DFT results

Mn4ZnGa(01-12) (space group #156) by DFT-r2SCAN => surface energy σ 1.38 J/m^2
BaPb2MgCd4O8(114) (space group #139) by DFT-r2SCAN => surface energy σ 0.37 J/m^2
ScTiFe3Si (space group P63mc), (20-21) surface by DFT-r2SCAN => surface energy σ 2.33 J/m^2
Heusler Ru2MnGa(100) by DFT-r2SCAN => surface energy σ 2.61 J/m^2
Mn4IrAl(113) (space group #38) by DFT-r2SCAN => surface energy σ 1.69 J/m^2
RbNa2P(210) (space group #225) by DFT-r2SCAN => surface energy σ 0.37 J/m^2
Hf3CdB4(0001) (space group #166) by DFT-r2SCAN => surface energy σ 1.59 J/m^2
Ca2TiReO6(21-1) (space group #14) by DFT-r2SCAN => surface energy σ 1.47 J/m^2
Fe2RhPd(112) (space group #139) by DFT-r2SCAN => surface energy σ 1.94 J/m^2
TeO3(102) (space group #92) by DFT-r2SCAN (remark: perhaps lowered by a distortion) => surface energy σ 0.12 J/m^2
Sc2Mn3Ni(01-15) (space group #166) by DFT-r2SCAN => surface energy σ 1.71 J/m^2
TiW4Si3(321) (space group #140) by DFT-r2SCAN => surface energy σ 2.54 J/m^2
Li2Mn(SO4)2(011) (space group #14) by DFT-r2SCAN => surface energy σ 0.39 J/m^2
Th2Mn3Al(02-21) (space group #166) by DFT-r2SCAN => surface energy σ 1.40 J/m^2
MgScHfTiO6(10-14) (space group #146) by DFT-r2SCAN => surface energy σ 1.31 J/m^2
Fe3InO6 (space group Ia-3), (111) surface by r²SCAN+U => surface energy σ 0.94 J/m^2